Computed values

Task: estimate the HSE06 on r²SCAN geometries result for an O atom (bonded to 2 In and 2 Zn; 3.43 Å from the defect) at interstitial H (charge -1; as a hydroxyl; nearest metals Zn at 2.7 Å, In at 2.8 Å, Ga at 2.8 Å, In at 3.0 Å and Zn at 3.1 Å) in amorphous InGaZnO4 of low density (5.24 g/cm³) (remark: such values missed their lab check; a learned potential made the glass; metals trap two of the electrons, and in HSE06 such forms are almost never as stable as charge +1; includes a lasting rearrangement of the glass).
Answer: nuclear quadrupole coupling constant C_Q of ¹⁷O 1.90 MHz